DFT results

- an N vacancy in a stack of amorphous Al2O3 between TiN(001) electrodes with 5.2 more O per nm², in the electrode's outer plane at interface 1, at a site bonded to 5 Ti, 8.6×10¹³ per cm²: r2SCAN meta-GGA (remark: one site in one model; the defect moves or rebonds away from this site; includes another atom's leaving its site) shortest distance between Ti atoms across the vacancy 3.06 Å
- an N vacancy in a stack of monoclinic HfO2(010) between TiN(001) electrodes with 3.7 more O per nm², 4.2 Å inside the electrode from interface 1, at a site bonded to 6 Ti, 9.4×10¹³ per cm²: r2SCAN meta-GGA (remark: one site in one model) shortest distance between Ti atoms across the vacancy 2.97 Å